First-principles data

Compound	Case	Theory	Remark	C_Q (e²qQ/h) of ¹⁷O [MHz]
InGaZnO4 (amorphous, low density, 5.53 g/cm³)	O atom (bonded to 1 In, 1 Ga and 1 Zn; 3.73 Å from the defect) at an O vacancy holding one H (charge -1; as H on metal; the missing O was bonded to 3 In and 1 Ga; nearest metals Ga at 2.0 Å, In at 2.2 Å, In at 2.3 Å, In at 2.7 Å and In at 3.0 Å)	LAK on r2SCAN geometries	such values missed their lab check; a learned potential made the glass; metals trap two of the electrons, and in HSE06 such forms are almost never as stable as charge +1; the sign means little, as η is near 1	-4.97